cubic ordered In₀.₂₅Al₀.₇₅P (space group P4̄3m), Rh at the In position, an ordered alloy
functional: DFT-r2SCAN
closest rhodium–phosphorus distance, charge state +2: 2.29 Å
displacement of Rh from the lattice site in charge state +2: 0.02 Å
closest rhodium–phosphorus distance, charge state +1: 2.31 Å
displacement of Rh from the lattice site in charge state +1: 0.07 Å
closest rhodium–phosphorus distance, charge state -1: 2.36 Å
displacement of Rh from the lattice site in charge state -1: 0.00 Å